Task: estimate the HSE12 result for the (110) surface of tetragonal ordered W₀.₁Mo₀.₉ (space group P4/mmm) (4.4 Å thick film) (remark: doubtful).
Answer: density of states within about 0.2 eV of the Fermi energy 0.655 states/eV per atom

Q: What does LDA+SOC give for a nanosheet of tetragonal SiSe₂ (space group P4̄m2) (layer count 2)?
A: The conduction band minimum below the vacuum level is 4.04 eV.

Q: What does r2SCAN give for germanium on the palladium site (Ge_Pd) (site 1 of 2) in alpha-NbPd₃ (3.7% Ge substitution)?
A: The a-axis lattice constant is 3.900 Å, the lattice constant c is 8.039 Å, the mean distance between the dopant and its 12 nearest neighbours is 2.806 Å and the relative change in volume per atom is 0.121 %.

Task: estimate the r2SCAN+rVV10 result for Pb substituting for Y (site 1 of 2) in cubic Y2O3 (space group Ia-3) (1 in 16).
Answer: ΔE_sub 7.74 eV

Task: estimate the HSE06 result for Nb substituting for Ti in Ti4Ir7Si6 (space group Im-3m) (1 in 8) (remark: doubtful: it includes the strain energy of another functional's geometry).
Answer: ΔE_sub 1.41 eV

Task: estimate the PBEsol result for Ga substituting for B in β-WB (space group Cmcm) (1 in 14).
Answer: ΔE_sub 3.22 eV

Task: estimate the LDA result for Te substituting for S in BaMgS2O8 (space group R-3) (1 in 8) (remark: doubtful: it includes the strain energy of another functional's geometry).
Answer: ΔE_sub 4.38 eV

Task: estimate the PBEsol+DMFT result for cubic CoV (space group Pm3̄m).
Answer: largest screened d-shell local moment in the paramagnetic phase 0.822 μB and highest instantaneous on-site magnetic moment of the d electrons 1.986 μB

Q: What does PET-MAD-S 1.6 (machine-learned potential) give for orthorhombic Ti₅Nb₄ (space group Fmmm) (remark: doubtful: it relaxed to a cell whose proportions differ from the given one's by over 8%)?
A: The bulk modulus B0 is 111 GPa.

Task: estimate the PET-OMAD-S (machine-learned potential) result for tetragonal HfTiZnGa (space group I4̄m2).
Answer: G_VRH 53.13 GPa, isotropic Young's modulus in the Voigt–Reuss–Hill (VRH) scheme 138.2 GPa, elastic modulus C11 182.5 GPa, elastic modulus C12 62.42 GPa, elastic modulus C13 94.78 GPa and elastic modulus C33 171.9 GPa

Q: What does vdW-DF2 give for a nanosheet of monoclinic ordered PtS₀.₅Se₁.₅ (space group Pm) (1-layer slab) (remark: doubtful: it includes the strain energy of another functional's geometry)?
A: The E_form is -0.16 eV/atom.

Q: What does optB88-vdW give for ScAgGa (space group P-6m2)?
A: The density of states within about 0.4 eV of the Fermi energy is 0.669 states/eV per atom.